{"formula": "MoRh₂Al₅", "sg": "Cm", "xc": "r2SCAN meta-GGA", "average of the 14 shortest interatomic distances from the Mo site [angstrom]": 2.850}